Within GGA-PBE, manganese incorporated on the gallium sublattice in a sheet of NiGa2S4 (nickel gallium sulfide) (1 of 8 replaced) (remark: not the ground state; doubtful) is found to have a workfunction of 5.27 eV.